Calculated properties

When CmNiSi3 in I4mm, no. 107 (compare: structure) is calculated with BEEF-vdW, the BEEF-vdW formation energy is -0.543 eV/atom, the BEEF-vdW ensemble spread in E_form is 0.185 eV/atom, the σ(ΔE) relative to the lower-energy polymorph reported in its trial is 43 meV per atom and the percentage of ensemble members favoring it over the trial's reported lower-energy structure is 34 %.